monoclinic hafnium(IV) oxide, pair made of a W dopant on a Hf site and a Ca dopant on a Hf site, energetically preferred configuration in each charge state; DFT-HSE06 (remark: the supercell may bias an open shell's anisotropy; not checked against measurements); slope of defect formation energy vs. (001) biaxial tensile strain, charge state -2, Fermi level at VBM -166 meV/%; rate of change of formation energy with axial tensile strain, stress applied along [100] only, charge -2, electron chemical potential at the valence band maximum -117 meV/%